First-principles data

Q: What does r2SCAN meta-GGA give for S solute at the (11-22)[1-100] symmetrical tilt grain boundary in hcp Ru (Ru substitutional site, 2.3 Å off the boundary plane, 1 solute/0.95 nm²) (remark: this method missed its lab check)?
A: The segregation energy from a substitutional site in bulk Ru (negative if bound) is -0.18 eV.